Simulation summary

| Compound | Symmetry | Method | Result |
|---|---|---|---|
| Pt2La3Si3 | Cmcm | r2SCAN | nearest neighbours (Si–Si) 2.37 Å; nearest neighbours (Pt–Si) 2.48 Å; nearest neighbours (La–Pt) 3.08 Å; nearest neighbours (La–Si) 3.12 Å |
| C15 Ir2Np | - | r2SCAN | nearest neighbours (Ir–Ir) 2.68 Å; nearest neighbours (Np–Ir) 3.14 Å |